| Compound | Space group | System | Functional | Result |
|---|---|---|---|---|
| Y2Ni2S | #166 | (0001) face | DFT-PBEsol | workfunction 4.54 eV |
| Ca4Au2Se3 | #164 | - | DFT (r2SCAN) | ε_∞ (r2SCAN) 7.96 |